Calculated properties

U2Ir2In (P4/mbm) | DFT-HSE06 (remark: doubtful: it includes the strain energy of another functional's geometry) | formation energy: -0.80 eV/atom
SnNi<sub>6</sub>TeSe (I4mm) | MACE-MPA-0 (machine-learned potential) | formation energy: -0.21 eV/atom
Ru2Pt2NiAl5 (P4/mmm) | optPBE-vdW (remark: doubtful: it includes the strain energy of another functional's geometry) | formation energy: -0.80 eV/atom
Ga<sub>5</sub>Co<sub>2</sub>Sr (Immm) | DFT-r2SCAN | formation energy: -0.30 eV/atom
MoHfAs (P-62m) | DFT-HSE06 (remark: doubtful: it includes the strain energy of another functional's geometry) | formation energy: -0.80 eV/atom
Ir<sub>6</sub>Zr<sub>2</sub>HfSc<sub>3</sub> (Cmmm) | DFT-PBEsol | formation energy: -0.91 eV/atom
SnZnAsSb (Cc) | DFT-r2SCAN | formation energy: -0.17 eV/atom
Fe4Si7Ge (Imm2) | PET-OMat-S (machine-learned potential) | formation energy: -0.13 eV/atom
MoW<sub>4</sub>C<sub>5</sub> (P-6m2) | vdW-DF2 (remark: doubtful: it includes the strain energy of another functional's geometry) | formation energy: -0.07 eV/atom
YLaP<sub>2</sub> (R-3m) | DFT-r2SCAN | formation energy: -1.84 eV/atom
Pb<sub>5</sub>SnS<sub>3</sub>Te<sub>2</sub>Se (Cm) | DFT-PBEsol | formation energy: -0.44 eV/atom
Zn3Cd5Hg2Se2Te8 (Pm) | DFT-PBEsol | formation energy: -0.35 eV/atom
Ir2Cu3Al3 (P3m1) | BEEF-vdW (remark: doubtful: it includes the strain energy of another functional's geometry) | formation energy: -0.34 eV/atom
Ta2CN (P-6m2) | DFT-HSE06 (remark: doubtful: it includes the strain energy of another functional's geometry) | formation energy: -0.82 eV/atom
YMg<sub>5</sub>Ba<sub>4</sub> (P4/mmm) | DFT-r2SCAN | formation energy: -0.05 eV/atom
NaSO<sub>2</sub>Br (P2<sub>1</sub>/m) | DFT-PBEsol | formation energy: -1.34 eV/atom
In2S5 (C2/m) | DFT (LDA) (remark: doubtful: it includes the strain energy of another functional's geometry) | formation energy: -0.34 eV/atom
ScSeS (C2/m) | PET-OMAD-S (machine-learned potential) | formation energy: -1.53 eV/atom
AlAg<sub>3</sub> (R-3m) | DFT-PBEsol | formation energy: -0.05 eV/atom
Ga<sub>4</sub>Se<sub>3</sub>S (Pmc2<sub>1</sub>), freestanding sheet, 1-layer | r²SCAN+D3(BJ) | formation energy: -0.67 eV/atom
InAl<sub>7</sub>Hg<sub>2</sub>Sb<sub>8</sub>Te<sub>2</sub> (Pm) | N12 | formation energy: -0.04 eV/atom
ZnNi<sub>2</sub>Co (R-3m) | MACE-MPA-0 (machine-learned potential) | formation energy: -0.04 eV/atom
Li<sub>3</sub>Cs<sub>2</sub>Br<sub>5</sub> (C2/m) | DFT-r2SCAN | formation energy: -1.97 eV/atom
KNa2Au3As2 (R-3m) | DFT-HSE06 | formation energy: -0.49 eV/atom